When Sr6MgSn(BO3)6 [R-3] is calculated with HSE, the theoretical energy band gap is 6.04 eV.

When Sr7Sn3O2 [Cmmm] is calculated with r²SCAN, the average volume per atom is 28.4 Å³/atom.